DFT results

Task: estimate the DD-PBE0 on HSE06 geometries result for Mn at the Ga position in gallium arsenide (charge state 0, S = 2, approximately C_3v symmetry).
Answer: total net spin on arsenic atoms -0.49 electrons, total net spin on gallium atoms 0.10 electrons and total net spin on manganese atoms 4.39 electrons

Task: estimate the HSE06 result for a defect pair of As at the Ge position and F at the O position in rutile germania in P42/mnm, no. 136 (charge state +1, total spin 1/2, point group approx. Cs) (remark: this charge is never the stable one).
Answer: total net spin on arsenic atoms 0.34 electrons, total net spin on fluorine atoms 0.06 electrons, total net spin on germanium atoms 0.04 electrons and total net spin on oxygen atoms 0.55 electrons